r2SCAN+rVV10 gives an unsupported 8-cation-layer (011) slab cleaved from ferroelectric o-HfO2 (Pca21) (polar axis c, 1×2 cell, with 3 × (OH⁻ added on the positive face and H⁺ added on the negative face) per 74 Å² cell) (remark: not checked against measurements; it may have no barrier to the lower form; only metastable) a mean Bader charge of the cations in cation layer 1 from the face the polarization points toward of 2.61 e, a mean Bader charge of the cations in cation layer 2 from the face the polarization points toward of 2.64 e, a mean Bader charge of the cations in cation layer 3 from the face the polarization points toward of 2.65 e, a mean Bader charge of the cations in cation layer 4 from the face the polarization points toward of 2.65 e, a mean Bader charge of the cations in cation layer 5 from the face the polarization points toward of 2.66 e and a mean Bader charge of the cations in cation layer 6 from the face the polarization points toward of 2.65 e. r2SCAN+rVV10 predicts that an isolated slab with 5 metal-atom layers built from bulk P21/c ZrO2 in the (-111) orientation (with 1 × (3 O replaced by 2 N) on each face per 44 Å² cell) (remark: not checked against measurements) has a cation Bader charge averaged over cation layer 1 on both sides (layer 1 = outermost) of 2.53 e, a cation Bader charge averaged over cation layer 2 on both sides (layer 1 = outermost) of 2.66 e and a cation Bader charge averaged over cation layer 3 on both sides (layer 1 = outermost) of 2.67 e.